{"compound": "CaO·H2O", "space_group": "Pmmn", "method": "DFT (PBE)", "magnetic moment [μB per atom]": 0.00}
{"compound": "BrFeO", "space_group": "P2_1/c", "method": "r²SCAN+U+rVV10", "magnetic moment [μB per atom]": 0.00}